Formula; Case; Theory; Remark; Result
non-crystalline InGaZnO4 formed by cooling at 270 kelvin per picosecond; "O atom (of a hydroxyl; neighbours Zn at 2.03 Å (which has 4 O), Zn at 2.07 Å (4 O), In at 2.33 Å (6 O); H at 0.965 Å; 0.97 Å from the defect) at interstitial H (charge +1; as a hydroxyl; nearest metals Zn at 2.6 Å, Zn at 2.6 Å, Zn at 2.7 Å, In at 2.9 Å and Ga at 3.1 Å), spectral broadening 1 eV, measured ZnO peak used as the energy calibration standard"; r²SCAN with a full core hole; "such values missed their lab check; a learned potential made the glass"; "O K-edge absorption onset at a cross section of 0.25 Mb 533.18 eV; center of mass of the O K-edge XAS spectrum between 528 and 548 eV 539.33 eV; position of the 1st of 3 absorption peaks at the O K edge 535.6 eV; energy of the 2nd of 3 peaks in the O K-edge XANES 541.3 eV; O K-edge XAS peak energy E_peak (3rd of 3) 544.8 eV"
amorphous InGaZnO_x (In/Ga/Zn molar ratio 2/1/1); "O atom (neighbours Zn at 1.96 Å (which has 4 O), In at 2.12 Å (6 O), In at 2.22 Å (6 O), In at 2.32 Å (5 O); 2.15 Å from the defect) at an O vacancy (charge 0; the missing O was bonded to 3 In and 1 Zn; nearest metals In at 1.8 Å, Zn at 2.1 Å, In at 2.3 Å, In at 2.3 Å and Ga at 3.3 Å), spectral broadening 1 eV, measured ZnO peak used as the energy calibration standard"; r²SCAN with a full core hole; "such values missed their lab check; a learned potential made the glass"; "O K-edge absorption onset at a cross section of 0.25 Mb 531.11 eV; center of mass of the O K-edge XAS spectrum between 528 and 548 eV 538.63 eV; position of the 1st of 3 absorption peaks at the O K edge 532.7 eV; energy of the 2nd of 3 peaks in the O K-edge XANES 540.8 eV; O K-edge XAS peak energy E_peak (3rd of 3) 546.6 eV"
amorphous InGaO_x (In/Ga = 1/2); "O atom (neighbours Ga at 1.91 Å (which has 4 O), Ga at 1.92 Å (4 O), In at 2.26 Å (5 O); 1.64 Å from the defect) at an O vacancy (charge +2; the missing O was bonded to 3 Ga; nearest metals Ga at 1.9 Å, Ga at 2.1 Å, Ga at 2.4 Å, Ga at 3.1 Å and In at 3.3 Å), spectral broadening 1 eV, measured ZnO peak used as the energy calibration standard"; r²SCAN with half a core hole; "such values missed their lab check; a learned potential made the glass"; "O K-edge absorption onset at a cross section of 0.25 Mb 532.32 eV; center of mass of the O K-edge XAS spectrum between 528 and 548 eV 538.43 eV; position of the 1st of 3 absorption peaks at the O K edge 535.1 eV; energy of the 2nd of 3 peaks in the O K-edge XANES 543.3 eV; O K-edge XAS peak energy E_peak (3rd of 3) 547.1 eV"
amorphous Ga-Zn oxide (Ga:Zn = 1:1); "O atom (neighbours Ga at 1.87 Å (which has 4 O), Ga at 1.89 Å (4 O), Ga at 1.91 Å (3 O); 2.98 Å from the defect) at an O vacancy (charge 0; the missing O was bonded to 1 Ga and 2 Zn; nearest metals Ga at 1.4 Å, Zn at 1.5 Å, Zn at 1.8 Å, Ga at 3.3 Å and Ga at 3.4 Å), 1 eV broadening, energy scale calibrated to ZnO's measured peak"; LAK with a full core hole on r²SCAN geometries; "such values missed their lab check; a learned potential made the glass"; "O K-edge absorption onset at a cross section of 0.25 Mb 532.65 eV; center of mass of the O K-edge XAS spectrum between 528 and 548 eV 538.68 eV; O K-edge absorption peak energy (single peak) 537.4 eV"
amorphous InZnO_x (In/Zn = 2/1); O atom (neighbours Zn at 1.94 Å (which has 4 O), In at 2.17 Å (5 O), In at 2.28 Å (5 O), In at 2.33 Å (5 O)), pristine structure from quench run 3, 1 eV line broadening, absolute energy scale set by the measured peak of ZnO; r²SCAN with a full core hole; "such values missed their lab check; a learned potential made the glass"; "O K-edge absorption onset at a cross section of 0.25 Mb 531.43 eV; center of mass of the O K-edge XAS spectrum between 528 and 548 eV 538.40 eV; position of the 1st of 5 absorption peaks at the O K edge 533.3 eV; energy of the 2nd of 5 peaks in the O K-edge XANES 537.2 eV; O K-edge XAS peak energy E_peak (3rd of 5) 539.9 eV; position of the 4th of 5 absorption peaks at the O K edge 542.6 eV"
amorphous InGaZnO_x (In/Ga/Zn molar ratio 2/3/1); O atom (neighbours Ga at 1.92 Å (which has 4 O), Ga at 1.97 Å (5 O), Ga at 1.98 Å (4 O), In at 2.43 Å (6 O)), pristine structure from quench run 6, 1 eV line broadening, absolute energy scale set by the measured peak of ZnO; LAK with a full core hole on r²SCAN geometries; "such values missed their lab check; a learned potential made the glass"; "O K-edge absorption onset at a cross section of 0.25 Mb 533.00 eV; center of mass of the O K-edge XAS spectrum between 528 and 548 eV 538.62 eV; position of the 1st of 2 absorption peaks at the O K edge 535.0 eV; energy of the 2nd of 2 peaks in the O K-edge XANES 538.9 eV"
amorphous InGaO_x (In/Ga = 2/1); "O atom (neighbours Ga at 2.02 Å (which has 5 O), Ga at 2.02 Å (5 O), In at 2.11 Å (5 O), In at 2.36 Å (6 O); 3.03 Å from the defect) at an O vacancy (charge 0; the missing O was bonded to 2 In and 2 Ga; nearest metals In at 1.8 Å, Ga at 1.8 Å, In at 2.1 Å, Ga at 2.3 Å and Ga at 3.7 Å), spectral broadening 1 eV, measured ZnO peak used as the energy calibration standard"; r²SCAN with a full core hole; "such values missed their lab check; a learned potential made the glass"; "O K-edge absorption onset at a cross section of 0.25 Mb 531.70 eV; center of mass of the O K-edge XAS spectrum between 528 and 548 eV 538.59 eV; position of the 1st of 3 absorption peaks at the O K edge 533.4 eV; energy of the 2nd of 3 peaks in the O K-edge XANES 537.9 eV; O K-edge XAS peak energy E_peak (3rd of 3) 540.3 eV"
amorphous In-Ga-Zn oxide (In:Ga:Zn = 1:2:1); "O atom (of a hydroxyl; neighbours Ga at 1.90 Å (which has 4 O), Ga at 1.95 Å (5 O); H at 0.967 Å; 0.97 Å from the defect) at interstitial H (charge +1; as a hydroxyl; nearest metals Ga at 2.4 Å, Ga at 2.5 Å, Zn at 2.9 Å, In at 3.1 Å and Ga at 3.2 Å), 1 eV broadening, energy scale calibrated to ZnO's measured peak"; r²SCAN with half a core hole; "such values missed their lab check; a learned potential made the glass"; "O K-edge absorption onset at a cross section of 0.25 Mb 534.84 eV; center of mass of the O K-edge XAS spectrum between 528 and 548 eV 540.44 eV; position of the 1st of 2 absorption peaks at the O K edge 538.4 eV; energy of the 2nd of 2 peaks in the O K-edge XANES 547.2 eV"
amorphous InZnO_x (In/Zn = 1/3); O atom (of those within 4 Å) whose 1s level changes most at an O vacancy (charge +2); LAK with a full core hole on r²SCAN geometries; "such values missed their lab check; a learned potential made the glass; some sites include a lasting rearrangement of the glass"; "mean O K-edge absorption onset over 34 sites (cross-section threshold 0.25 Mb, 1 eV broadening, calibrated to the measured ZnO peak) 531.47 eV; photon energy at which the O K-edge absorption cross-section rises to 0.25 Mb (lowest of 34 sites, 1 eV broadening, calibrated on the experimental ZnO peak) 530.71 eV; max E_onset of the O K edge (34 sites, σ_abs = 0.25 Mb, broadening 1 eV, aligned to exp. ZnO peak) 531.96 eV; 1σ(E_onset) for O K-edge absorption over 34 sites 0.28 eV; onset energy of oxygen K-shell absorption (0.25 Mb crossing, 1 eV spectral broadening, calibrated with the measured ZnO peak, average of the 8 atoms with bonds to 2 In and 2 Zn) 531.46 eV; onset energy of oxygen K-shell absorption (0.25 Mb crossing, 1 eV spectral broadening, calibrated with the measured ZnO peak, average of the 14 atoms with bonds to 1 In and 3 Zn) 531.63 eV"
amorphous GaZnO_x (Ga/Zn = 2/1); "O atom (neighbours Zn at 1.88 Å (which has 4 O), Zn at 1.91 Å (4 O), Zn at 1.95 Å (5 O); 2.32 Å from the defect) at an O vacancy (charge 0; the missing O was bonded to 2 Ga and 2 Zn; nearest metals Ga at 1.4 Å, Ga at 1.6 Å, Zn at 2.1 Å, Zn at 2.6 Å and Ga at 3.4 Å), spectral broadening 1 eV, measured ZnO peak used as the energy calibration standard"; LAK with a full core hole on r²SCAN geometries; "such values missed their lab check; a learned potential made the glass"; "O K-edge absorption onset at a cross section of 0.25 Mb 531.24 eV; center of mass of the O K-edge XAS spectrum between 528 and 548 eV 538.74 eV; position of the 1st of 4 absorption peaks at the O K edge 535.0 eV; energy of the 2nd of 4 peaks in the O K-edge XANES 539.6 eV; O K-edge XAS peak energy E_peak (3rd of 4) 541.9 eV; position of the 4th of 4 absorption peaks at the O K edge 545.6 eV"
amorphous InGaO_x (In/Ga = 1/1); O atom (neighbours Ga at 1.90 Å (which has 4 O), In at 2.11 Å (5 O), In at 2.22 Å (6 O), Ga at 2.34 Å (6 O)), pristine structure from quench run 6, 1 eV line broadening, absolute energy scale set by the measured peak of ZnO; r²SCAN with a full core hole; "such values missed their lab check; a learned potential made the glass"; "O K-edge absorption onset at a cross section of 0.25 Mb 531.89 eV; center of mass of the O K-edge XAS spectrum between 528 and 548 eV 538.44 eV; position of the 1st of 4 absorption peaks at the O K edge 533.6 eV; energy of the 2nd of 4 peaks in the O K-edge XANES 537.0 eV; O K-edge XAS peak energy E_peak (3rd of 4) 540.4 eV; position of the 4th of 4 absorption peaks at the O K edge 543.3 eV"
amorphous In2O3; O atom (neighbours In at 2.08 Å (which has 5 O), In at 2.17 Å (6 O), In at 2.20 Å (6 O), In at 2.58 Å (6 O)), defect-free, quenched sample 5, 1 eV broadening, energy scale calibrated to ZnO's measured peak; r²SCAN with a full core hole; "such values missed their lab check; a learned potential made the glass"; "O K-edge absorption onset at a cross section of 0.25 Mb 531.32 eV; center of mass of the O K-edge XAS spectrum between 528 and 548 eV 537.83 eV; position of the 1st of 2 absorption peaks at the O K edge 533.5 eV; energy of the 2nd of 2 peaks in the O K-edge XANES 537.9 eV"